Simulation summary

Q: What does r2SCAN+rVV10 give for cubic Cs2SbCl6 [No. 225]?
A: The calculated band gap is 0.00 eV.